DFT results

Ti2SiGe [Pmmm]
functional: MACE-MPA-0 (machine-learned potential)
remark: without LO-TO splitting
top optical phonon: 344 cm-1